{"compound": "Rb3TiF7", "space_group": "P4/mbm", "method": "r2SCAN", "total (electronic + ionic) dielectric constant": 9.8}
{"compound": "Sr3In2F12", "space_group": "P4/mbm", "method": "r2SCAN", "total (electronic + ionic) dielectric constant": 12.8}
{"compound": "Ba2Ho(BO3)2Cl", "space_group": "P21/m", "method": "r2SCAN", "total (electronic + ionic) dielectric constant": 11.1}
{"compound": "Sr2B2O5", "space_group": "P21/c", "method": "r2SCAN", "total (electronic + ionic) dielectric constant": 7.3}
{"compound": "MgCd4Te5", "space_group": "R3m", "method": "r2SCAN and r2SCAN+rVV10", "total (electronic + ionic) dielectric constant": 9.7}
{"compound": "HgZn3S4", "space_group": "P-43m", "method": "r2SCAN", "total (electronic + ionic) dielectric constant": 10.8}
{"compound": "BiMoO4F", "space_group": "C2/m", "method": "r2SCAN", "total (electronic + ionic) dielectric constant": 18.6}
{"compound": "α-BaV2(P2O7)2", "method": "r2SCAN+U and HSE06", "total (electronic + ionic) dielectric constant": 9.1}